Calculated properties

[r²SCAN with independent particles and HSE06's gap, at 589 nm] Ti2Hf2Cu3Li5O12 (No. 5), gap: HSE06, wavelength: 589, thickness: 500: refractive index at 589 nm, if that lies below the direct gap = 2.25, birefringence at 589 nm, if that lies below the direct gap = 0.147
[r²SCAN with independent particles and HSEsol's gap, at 589 nm] Ga3AsP3H3 (Cmc21), gap: own, wavelength: 589, thickness: 500: refractive index at 589 nm, if that lies below the direct gap = 3.05, birefringence at 589 nm, if that lies below the direct gap = 0.020
[r²SCAN with independent particles and G0W0's gap, at 589 nm] Mg6NbO8 (magnesium niobium oxide) (No. 67), gap: G0W0, wavelength: 589, thickness: 500: refractive index at 589 nm, if that lies below the direct gap = 1.92, birefringence at 589 nm, if that lies below the direct gap = 0.335
[r²SCAN+rVV10 with independent particles and HSE06's gap, at 589 nm] Hf2O3Se (No. 4), gap: HSE06, wavelength: 589, thickness: 500: refractive index at 589 nm, if that lies below the direct gap = 2.47, birefringence at 589 nm, if that lies below the direct gap = 0.112